{"compound": "Ni2SbTe2", "space_group": "P6_3/mmc", "method": "r2SCAN+rVV10", "Ni d-band mismatch vs. Pd (occupied states) [eV]": 0.64}
{"compound": "ScNi4B2", "space_group": "I41/amd", "method": "DFT (r2SCAN)", "Ni d-band mismatch vs. Pd (occupied states) [eV]": 0.30}